formula	symmetry	system	method	remark	result
trigonal NiCo	P-3m1	(10-11)-oriented surface, film 4.1 angstroms in thickness	HSE06	doubtful: the cells may be in different spin or electronic states, so their differences needn't come from the stated change	work function Φ 4.05 eV
orthorhombic SnHfS3Se	Imm2	(110)-oriented surface, film 15.6 angstroms in thickness	TASK	-	E_vac − E_VBM 6.30 eV
SrIrBN	P4/nmm	-	HSE12	-	density of states within about 0.2 eV of the Fermi energy 0.211 states/eV per atom
ScNbO4	Pnc2	-	r2SCAN	-	cell volume per atom 11.7 A^3/atom
tetragonal GaIr2YSi	P4/nmm	(100)-oriented surface, film 6.1 angstroms in thickness	HSE06	doubtful: it includes the strain energy of another functional's geometry	specific surface energy 1.78 J m-2
cubic AuMoTi2	Fm-3m	(110)-oriented surface, film 6.7 angstroms in thickness	HISS	-	work function Φ 4.60 eV
tetragonal AlGaTi	I41/amd	-	r2SCAN	-	cell volume per atom 15.6 A^3/atom
monoclinic VLiSi2O6	C2/c	(001)-oriented surface, film 7.4 angstroms in thickness	PBEsol	-	density of states within about 0.2 eV of the Fermi energy 0.296 states/eV per atom; spin polarization near E_F 100 %; maximum site-projected spin moment 2.076 Bohr magnetons
orthorhombic MgSiPAs	I212121	Te on the As site, site fraction 1/10	r2SCAN	-	lattice parameter a 5.773 angstrom; b-axis length 5.880 angstrom; unit-cell edge length c 10.53 angstrom; average distance from the dopant site to its 4 nearest neighbors 2.722 angstrom; change in cell volume per atom 1.230 %
tetragonal Ir2NbTiCa	I-4m2	Hf on the Ca site, site fraction 1/5	r2SCAN+SOC	-	density of states within about 0.4 eV of the Fermi energy 0.604 states/eV per atom
RbSO2H	C2/m	Ra substituting for Rb (5-fold site), 1 in 8	r2SCAN	doubtful: the cell isn't fully relaxed	cell spin magnetic moment 1 Bohr magnetons; maximum site-projected spin moment 0.307 Bohr magnetons
Ti5In3	Cmmm	neutral In vacancy (next to 2 In and 10 Ti), 32-atom cell	PBEsol	-	density of states within about 0.4 eV of the Fermi energy 1.243 states/eV per atom
Au7AgIn6Sn2	Pmm2	neutral In interstitial, 32-atom cell	r2SCAN+SOC	-	density of states within about 0.4 eV of the Fermi energy 0.310 states/eV per atom
monoclinic RhNb	P21/m	(010)-oriented surface, film 13.6 angstroms in thickness	HSE06	-	work function Φ 4.48 eV
tetragonal InNbTa	I4mm	(100)-oriented surface, film 5.2 angstroms in thickness	r2SCAN	-	average nearest-neighbor distance ⟨d_NN⟩ 2.734 angstrom; geometric slab thickness excluding atomic radii 3.932 angstrom; shortest interatomic distance 2.646 angstrom
cubic Ga4AsBi3	P-43m	neutral As vacancy, 32-site supercell, all Δμ = 0 relative to the elemental phases	r2SCAN	-	formation energy E_f 3.16 eV